DFT results

Compound, Space group, Theory, Modulus of rigidity [GPa], Young's modulus [GPa], ν, D_calc [g/cm^3], Bulk modulus (K) [GPa], Universal anisotropic index
rhombohedral La2NSe, "R-3m, no. 166", r2SCAN, 46.7, 120, 0.29, 6.67, 95.1, 0.50